{"compound": "interstitial hydrogen in amorphous indium tungsten zinc oxide (In:W:Zn = 3:1:2)", "system": "number of atoms: 155, sample index: 1", "method": "DFT (r2SCAN)", "remark": "a learned potential made the glass; the activation energy is too high, to judge by measurements on In-Ga-Zn oxides", "long-range migration barrier from the lowest-energy site, charge state +1 [eV]": 1.16}